Computed values

formula  space group  case  method  remark  substitution energy [eV]
titanium molybdenum silicide (TiMoSi)  Pnma, No. 62  platinum at the molybdenum position, 1/8 substitution  r²SCAN  -  -0.19
Sc2MoGa5  I4mm  Zr substituting for Sc, 1 in 8  PET-MAD-S 1.6 (machine-learned potential)  -  0.06
AlGa$_{2}$PSb$_{2}$  P1, No. 1  tin at the phosphorus position (next to 3 Al and 1 Ga), 1/6 substitution  r2SCAN+SOC  doubtful: it includes the strain energy of another functional's geometry  1.57
magnesium cadmium zinc sulfide (Mg$_{2}$Cd$_{3}$ZnS$_{6}$)  P3m1, No. 156  copper at the cadmium position (site 1 of 3), 1/12 substitution  N12  doubtful: it includes the strain energy of another functional's geometry  1.60